First-principles data

r2SCAN+U gives a (110)-oriented surface of pyroxene LiGe2VO6 an adsorption energy of H2O on a metal or metalloid ion of -1.10 eV, an adsorption energy of NH3 on a metal or metalloid ion of -1.22 eV and an adsorption energy of H2O on a metal or metalloid ion less that of NH3 of 0.12 eV.